SrZn5 (F-43m) was studied in HSE06, where its DOS within ~0.2 eV of E_F equals 0.382 states/eV per atom.

Within DD-RSH-CAM, AlSBr (No. 11) is found to have a computed minimum direct energy gap of 5.265 eV.